Computed values

1. rhombohedral Sc₂SiSe (R-3m): optB86b-vdW average DOS within approximately ±0.2 eV of the Fermi level 0.240 states/eV per atom, ⟨v_F⟩ 4.988 10⁵ m/s
2. triclinic VCr₅RhNi (P1), on the lattice of Ta5VRhNi: r2SCAN (remark: doubtful) average DOS within approximately ±0.2 eV of the Fermi level 1.042 states/eV per atom, spin polarisation near the Fermi level 27.35 %, largest local spin magnetic moment μ_spin 3.410 μ_B
3. orthorhombic W₃Nb (Cmcm), on the lattice of Ta3Nb: PBEsol (remark: doubtful) average DOS within approximately ±0.2 eV of the Fermi level 0.374 states/eV per atom
4. tetragonal Y₂Mn₃CoSn₄ (P-4m2): PBEsol average DOS within approximately ±0.2 eV of the Fermi level 0.691 states/eV per atom, spin polarisation near the Fermi level 1.61 %, largest local spin magnetic moment μ_spin 2.868 μ_B
5. tetragonal ordered Zr₀.₈Ti₀.₂Mg (P4/mmm): HSE06 average DOS within approximately ±0.2 eV of the Fermi level 0.386 states/eV per atom
6. cubic AuPbBi (F-43m): HSE06 average DOS within approximately ±0.2 eV of the Fermi level 0.301 states/eV per atom
7. tetragonal V₃Ta₅ (P4/mmm): PBEsol average DOS within approximately ±0.2 eV of the Fermi level 1.559 states/eV per atom
8. tetragonal Pt₂VNiGe₂ (P-4m2): PBEsol average DOS within approximately ±0.2 eV of the Fermi level 0.982 states/eV per atom, spin polarisation near the Fermi level 18.58 %, largest local spin magnetic moment μ_spin 1.122 μ_B
9. trigonal Mg₆Co₂Ag (P-3m1): HSE12s average DOS within approximately ±0.2 eV of the Fermi level 0.267 states/eV per atom, spin polarisation near the Fermi level -9.96 %, largest local spin magnetic moment μ_spin 2.032 μ_B
10. rhombohedral SrPdCuZn (R3m): r2SCAN average DOS within approximately ±0.2 eV of the Fermi level 0.381 states/eV per atom, ⟨v_F⟩ 6.906 10⁵ m/s, G_H 24.87 GPa, isotropic Young's modulus in the Voigt–Reuss–Hill (VRH) scheme 65.16 GPa, elastic stiffness c11 122.2 GPa, elastic stiffness c12 53.31 GPa
11. GdCoPb5 (P4/mmm), +2% biaxial strain in the (001) plane, other dimensions held: PBEsol average DOS within approximately ±0.2 eV of the Fermi level 0.704 states/eV per atom, largest local spin magnetic moment μ_spin 6.925 μ_B, energy relative to the unstrained structure 7.862 meV atom⁻¹, average in-plane stress (tensile positive) 2.410 GPa
12. hexagonal CeSF (P6₃/mmc): LDA average DOS within approximately ±0.2 eV of the Fermi level 3.619 states/eV per atom, spin polarisation near the Fermi level 94.88 %, largest local spin magnetic moment μ_spin 0.915 μ_B
13. rhombohedral Hf₂TaSe₆ (R-3), +1.6% biaxial strain in the (0001) plane, other dimensions held: HSE06+D3(BJ) average DOS within approximately ±0.2 eV of the Fermi level 0.341 states/eV per atom
14. Au7Si2 (P-3m1): PBEsol average DOS within approximately ±0.2 eV of the Fermi level 0.324 states/eV per atom
15. trigonal Au₄In₃Sn₃ (P3m1): r2SCAN (remark: doubtful) average DOS within approximately ±0.2 eV of the Fermi level 0.287 states/eV per atom
16. orthorhombic Ta₅Mo (Cmmm), at 16 GPa: r2SCAN average DOS within approximately ±0.2 eV of the Fermi level 1.000 states/eV per atom
17. tetragonal La₂InO₂ (I4/mmm): r2SCAN+SOC (remark: doubtful: the average over energy may be far from the value at the Fermi level itself, and can even change the other way) average DOS within approximately ±0.2 eV of the Fermi level 0.873 states/eV per atom
18. orthorhombic ZrRhPdCu (Pmmm): HSE06 average DOS within approximately ±0.2 eV of the Fermi level 0.148 states/eV per atom
19. orthorhombic Sr₂Co₂CuO₅ (Amm2): PBEsol average DOS within approximately ±0.2 eV of the Fermi level 0.621 states/eV per atom, spin polarisation near the Fermi level -48.87 %, largest local spin magnetic moment μ_spin 1.528 μ_B
20. orthorhombic Mg₂Si₃ (Pnnm): TPSS (remark: doubtful) average DOS within approximately ±0.2 eV of the Fermi level 0.452 states/eV per atom
21. tetragonal Mg₂Hf₂Sc (I4/mmm): PBEsol (remark: doubtful) average DOS within approximately ±0.2 eV of the Fermi level 0.883 states/eV per atom
22. tetragonal NiAu₃In (I4mm), +2% biaxial strain in the (100) plane, other dimensions held: AM05 average DOS within approximately ±0.2 eV of the Fermi level 0.613 states/eV per atom
23. Ru2Sb3 (R-3c), on the lattice of Fe2Sb3: HSE06 average DOS within approximately ±0.2 eV of the Fermi level 0.479 states/eV per atom
24. B19 WIr (Pmma), +2.25% shear strain between [001] and [100]: HISS average DOS within approximately ±0.2 eV of the Fermi level 0.473 states/eV per atom, ⟨v_F⟩ 6.436 10⁵ m/s